First-principles data

Ru/Pd(2 ML)/W(110) (single adatom, pseudomorphic film)
functional: RPBE
remark: not checked against measurements; the adatom is metastable, as it's lower once it enters or rearranges the surface; the added element's arrangement is assumed
adatom migration barrier for hopping in the most favorable direction: 0.718 eV
adatom–surface atom exchange barrier, Eex: 0.668 eV